crystal	system	method	remark	result
BI adsorbed on Cu(111)	-	r²SCAN+rVV10//rev-vdW-DF2	the same calculation in rev-vdW-DF2 missed its lab check	E_form (ref. BH3(g), HI(g), H2(g)) -1.30 eV
saddle-point configuration for an inward H hop at the (Co,Si)-terminated CoSi2(110) surface	H at 1.2 at./nm², between its strongest binding sites on the surface and within 2.15 Å below it	rev-vdW-DF2	-	max. host atom displacement 0.39 angstrom; energy penalty for host lattice deformation 0.28 eV
gaseous RuH⁺	quintet, cation of: ruthenium monohydride	PBE0-D3(BJ)//ωB97X-D3(BJ)	a ground state's spin is unsure	ΔE_elec(triplet − quintet) 0.06 eV
hydrogen-terminated Si(001)-2×1 surface, in-plane strain +3.0% (positive = tensile)	reaction SiCl2(g) + H* → SiHCl2* (insertion in a surface bond) at a surface Si atom, periodic surface cell, 2.51 nm²	transition-state theory on HSE06-D3(BJ)//r²SCAN+rVV10	not checked against measurements	log10 of the rate in s⁻¹ per unoccupied site for gas-phase reactant at 1 Torr crossing the barrier at 400 °C 2.5; log10 of the rate in s⁻¹ per unoccupied site for gas-phase reactant at 1 Torr crossing the barrier at 600 °C 2.3; log10 of the rate in s⁻¹ per unoccupied site for gas-phase reactant at 1 Torr crossing the barrier at 800 °C 2.3; log10 of the rate in s⁻¹ per unoccupied site for gas-phase reactant at 1 Torr crossing the barrier at 1000 °C 2.3; log10 of the rate constant in s⁻¹ from the adsorbed state at 400 °C 6.6; log10 of the rate constant in s⁻¹ from the adsorbed state at 600 °C 7.9